Computed values

- vacancy-compensated Al-doped Hf₀.₅Zr₀.₅O₂ (monoclinic, P21/c) with 12.5% Al on cation sites and 3.12% vacancies on O sites, fully relaxed, single Hf₁₄Zr₁₄Al₄O₆₂ SQS: HSE (remark: not checked against measurements) smallest pseudocubic lattice constant 5.074 Å, bpc (apc ≤ bpc ≤ cpc) 5.162 Å, longest edge of the pseudocubic cell 5.262 Å
- intact O₂ molecule in the interstitial space of amorphous In–Ga–Zn oxide (In/Ga/Zn = 4/2/3), mean over sites beside voids: r²SCAN (remark: a learned potential made the glass; not checked against measurements, and a related check on crystals missed) correlation energy U 0.39 eV
- the gas-phase dissociation WO2(OH)(OtBu) → WO(OH)(OtBu) + O: r2SCAN-D4//ωB97X-D3(BJ) (remark: not checked against measurements) bond dissociation energy D_0 7.34 eV
- formation of [Fe(C₃H₄N₂)(OH)(H₂O)₄]²⁺ from [Fe(H₂O)₆]³⁺ and C₃H₃N₂⁻ in aqueous solution with release of H₂O, ligand, in any protonation state: imidazole: ωB97M-V/C-PCM//B3LYP-D4 with no outer waters (remark: the same calculation in ωB97M-V/SMD missed its lab check) log K for binding at 25 °C 40.6
- reaction C2H2* → 2 CH* on Mo/Si-terminated tetragonal MoSi2(110): rev-vdW-DF2 (remark: not checked against measurements) surface reaction energy ΔE, each adsorbate in its own cell -0.79 eV
- hydrogenated amorphous silicon carbide (SiC:H) with 42% H (modelled as Si40C44H60), one H2O molecule, at one cell's bottleneck, centred 1.59 Å from the nearest atom of the undisturbed glass, closest contact H to H 1.77 Å, at the transition state: r2SCAN+rVV10 (remark: the glass is a bond-switching model; what the saddle joins is unconfirmed; the barrier is only a lower bound for its path; a lower path may be missing) molecular Bader charge -0.03 e, greatest distance between bonded atoms of the molecule 0.970 Å, greatest distance moved by any atom of the glass 0.71 Å, strain energy stored in the glass 0.36 eV
- diamond cubic elemental silicon (Fd3̄m, cubic), substitutional manganese, net spin moment: 3 μB for charge 0, 4 μB for charge -1: HISS (remark: may be a broken-symmetry spin state; such values missed their lab check) E_rel (q = 0, from the q = -1 geometry) 0.12 eV, Huang–Rhys factor in charge state 0, starting from the geometry of charge state -1 5.9, effective phonon energy ħΩ in charge state 0, along the 0/-1 configuration coordinate 20 meV, E_rel (q = -1, from the q = 0 geometry) 0.12 eV, Huang–Rhys factor in charge state -1, starting from the geometry of charge state 0 5.9, effective phonon energy ħΩ in charge state -1, along the 0/-1 configuration coordinate 20 meV
- wurtzite Al₀.₆₇Sc₀.₃₃N co-doped with Zn (8.33% of cation sites) and Ti (8.33% of cation sites), fully relaxed, single Al₂₄Sc₁₆Ti₄Zn₄N₄₈ SQS: r2SCAN+rVV10 longitudinal acoustic velocity along c (open circuit) 7.97 km s⁻¹
- N/Mo(100) with 15.2 N atoms nm⁻² adsorbed on the originally clean surface, reaction N(g) → N(surface), cell area 0.79 nm²: rev-vdW-DF2//r2SCAN+rVV10 (remark: r2SCAN+rVV10 missed its lab check; a rebuilt layer, which a real surface needn't reach; r2SCAN+rVV10's magnetism here may be an artefact) integral reaction energy at this coverage, averaged from zero coverage -6.66 eV
- monoclinic (P21/c) Hf0.5Zr0.5O2 with Mg on 3.12% of the cation sites and compensating vacancies on 1.56% of the O sites, clamped to the polar phase's (001) plane at -1% biaxial strain, in its own lowest orientation, one quasi-random Zr16Hf15MgO63 cell: r²SCAN (remark: not checked against measurements) εr^S (static, mean) 18.1, static κ normal to the film at fixed strain, long axis out-of-plane, 2-fold axis in-plane 15.5, average high-frequency dielectric constant ε∞ 4.66, smallest principal component of the clamped static dielectric tensor 15.1, middle principal static relative permittivity at fixed strain 19.3, largest principal static εr at constant strain 19.8
- a-SiO₂ with an OH site density of 4.1 sites/nm², bis(ethylcyclopentadienyl)ruthenium adsorbed on a full inhibitor layer of butanoic acid (bound by nPrCOOH + OH* → C4H7O2* + H2O; 3.4 per nm²), less one molecule per cell,, supercell area of 1.45 nm²: transition-state theory on rev-vdW-DF2//r2SCAN+rVV10 (remark: not checked against measurements; one patch of a glass that a learned potential made; the slab has a lower form; with estimated vibrations) Arrhenius E_des for intact molecular desorption at 250 °C 0.60 eV, log10 of the rate coefficient for molecular desorption in s⁻¹ at 150 °C 11.1, log10 of the rate coefficient for molecular desorption in s⁻¹ at 250 °C 12.5
- a-Si₃N₄ with an areal density of 4.3 per nm² for NH₂ and 4.3 per nm² for NH, reaction [C5HF6O2]* + Ru(EtCp)2 → EtCp* + [C5HF6O2]Ru(EtCp) (Ru(EtCp)2 = bis(ethylcyclopentadienyl)ruthenium) at a full inhibitor layer of hexafluoroacetylacetone (enol) (bound by Hhfac + NH2* → C5HO2F6* + NH3; 1.7 per nm²), less one molecule per cell,, supercell area of 1.16 nm²: r2SCAN+rVV10 (remark: not checked against measurements; from a constrained structure, not a true saddle; its edge-sharing tetrahedra may be unusually reactive; one patch of a glass that a learned potential made; the slab has a lower form) TS energy relative to separated reactants 4.64 eV, activation energy from the adsorbed state 5.88 eV